Simulation summary

[r²SCAN] rhombohedral sodium lithium rhodium chloride (NaLi2RhCl6) (R3): conduction-band density-of-states effective mass = 13 m0, effective density of states in the conduction band at 300 K = 1.2e+21 per cm³, CB1–CB2 separation = 0.02 eV, hole mass = 3.6 m0, effective hole mass for density of states calculations = 12 m0, effective density of states at the valence band edge at 300 K = 1.1e+21 per cm³
[r²SCAN+U] monoclinic calcium bismuth manganese oxide (Ca2BiMnO6) (P21/m): conduction-band density-of-states effective mass = 2.3 m0, effective density of states in the conduction band at 300 K = 8.5e+19 per cm³, energy distance to the next-lowest conduction band with the same spin orientation = 0.67 eV, hole mass = 2.8 m0, effective hole mass for density of states calculations = 3.0 m0, effective density of states at the valence band edge at 300 K = 1.3e+20 per cm³
[r²SCAN+U] FeW3(PO4)6 (P1): conduction-band density-of-states effective mass = 4.5 m0, effective density of states in the conduction band at 300 K = 2.4e+20 per cm³, energy distance to the next-lowest conduction band with the same spin orientation = 0.02 eV, energy separation to the opposite-spin conduction band minimum = 0.56 eV, hole mass = 15 m0, effective hole mass for density of states calculations = 5.9 m0
[r²SCAN+U] Cs2VOF4·H2O (C2/c): conduction-band density-of-states effective mass = 6.4 m0, effective density of states in the conduction band at 300 K = 4e+20 per cm³, energy distance to the next-lowest conduction band with the same spin orientation = 0.01 eV, energy separation to the opposite-spin conduction band minimum = 0.76 eV, effective hole mass for density of states calculations = 23 m0, effective density of states at the valence band edge at 300 K = 2.7e+21 per cm³
[r²SCAN+U] ludwigite-type Ni2CrO2(BO3): conduction-band density-of-states effective mass = 5.8 m0, effective density of states in the conduction band at 300 K = 3.5e+20 per cm³, energy distance to the next-lowest conduction band with the same spin orientation = 0.01 eV, hole mass = 3.1 m0, effective hole mass for density of states calculations = 3.1 m0, effective density of states at the valence band edge at 300 K = 1.4e+20 per cm³
[r²SCAN] tungsten bronze barium sodium niobate (P4bm): conduction-band density-of-states effective mass = 4.0 m0, effective density of states in the conduction band at 300 K = 2e+20 per cm³, CB1–CB2 separation = 0.04 eV, hole mass = 2.6 m0, effective hole mass for density of states calculations = 7.1 m0, effective density of states at the valence band edge at 300 K = 4.8e+20 per cm³
[r²SCAN+rVV10] triclinic aluminum chloride (AlCl4) (P-1): conduction-band density-of-states effective mass = 22 m0, effective density of states in the conduction band at 300 K = 2.5e+21 per cm³, CB1–CB2 separation = 1.69 eV, hole mass = 3.4 m0, effective hole mass for density of states calculations = 3.7 m0, effective density of states at the valence band edge at 300 K = 1.8e+20 per cm³
[r²SCAN+U] monoclinic potassium cobalt palladium oxide (K2Co2PdO6) (C2/m): conduction-band density-of-states effective mass = 7.2 m0, effective density of states in the conduction band at 300 K = 4.9e+20 per cm³, CB1–CB2 separation = 0.02 eV, hole mass = 3.6 m0, effective hole mass for density of states calculations = 11 m0, effective density of states at the valence band edge at 300 K = 8.9e+20 per cm³
[r²SCAN+rVV10] tetragonal Sr8Bi4H2O (I4/mmm): conduction-band density-of-states effective mass = 1.1 m0, effective density of states in the conduction band at 300 K = 2.9e+19 per cm³, CB1–CB2 separation = 0.00 eV, hole mass = 0.62 m0, effective hole mass for density of states calculations = 1.5 m0, effective density of states at the valence band edge at 300 K = 4.7e+19 per cm³
[r²SCAN+rVV10] NaLiTcBr6 (P-31c): conduction-band density-of-states effective mass = 7.5 m0, effective density of states in the conduction band at 300 K = 5.1e+20 per cm³, energy distance to the next-lowest conduction band with the same spin orientation = 0.00 eV, hole mass = 8.3 m0, effective hole mass for density of states calculations = 9.0 m0, effective density of states at the valence band edge at 300 K = 6.7e+20 per cm³
[r²SCAN+U] rhombohedral sodium manganese gallium oxide (Na3MnGa3O8) (R-3m): conduction-band density-of-states effective mass = 1.9 m0, effective density of states in the conduction band at 300 K = 6.7e+19 per cm³, energy distance to the next-lowest conduction band with the same spin orientation = 0.29 eV, hole mass = 2.7 m0, effective hole mass for density of states calculations = 6.5 m0, effective density of states at the valence band edge at 300 K = 4.1e+20 per cm³
[r²SCAN] tetragonal gallium protactinium sulfide (GaPaS4) (I41/amd): conduction-band density-of-states effective mass = 2.7 m0, effective density of states in the conduction band at 300 K = 1.1e+20 per cm³, CB1–CB2 separation = 0.19 eV, hole mass = 1.0 m0, effective hole mass for density of states calculations = 1.6 m0, effective density of states at the valence band edge at 300 K = 5.2e+19 per cm³